Simulation summary

compound	system	functional	remark	spin-up minus spin-down s-electron count in the atomic PAW sphere [electrons]	p-electron spin moment of the atom within its PAW sphere [electrons]	d-orbital spin population in the atom's PAW sphere [electrons]
low-density amorphous InGaZnO4 (4.75 g/cm³)	Zn atom (neighbours O at 1.89, 1.94, 1.96 and 2.07 Å; nearest metal In at 3.05 Å; 4.71 Å from the defect) at an O vacancy (charge +1; the missing O was bonded to 2 In and 1 Ga; nearest metals Ga at 1.8 Å, In at 2.1 Å, Zn at 3.3 Å, In at 3.5 Å and In at 3.7 Å)	HSE06 on r²SCAN geometries	a learned potential made the glass; this form is never the stable one in HSE06	0.002	0.002	0.001